Calculated properties

Q: What does r2SCAN+rVV10 give for a 0°-aligned WSe₂/WSe₂ bilayer with both layers on AbA sites (εxx = εyy = -2%, atomic planes listed from the bottom, A/B/C for anions and a/b/c for cations) (remark: not checked against measurements)?
A: The total energy referenced to the AbA BcB-stacked structure is 64.31 meV per unit cell and the interlayer spacing d (between the facing atomic planes) is 3.865 angstrom.

Task: estimate the HSE06-D3(BJ) on r2SCAN+rVV10 geometries result for a bilayer of H-WSTe (Te-W-S from the bottom) on MoSe2 midway between AbA BcB and AbA CaC stacking (stacking sequence read from the bottom up, capital letters denote anions, lattice-matched by strain) (remark: not checked against measurements; sensitive to the layer spacing, which this method didn't relax).
Answer: total energy referenced to the AbA BcB-stacked structure 20.64 meV per unit cell